Compound  Space group  System  Functional  Remark  m_e* [m_0]
PdTl2F3Cl  Amm2, no. 38  -  TASK  -  2.02
C7H7ClN2S  P-1, no. 2  at 2 GPa  HSEsol  doubtful  3.54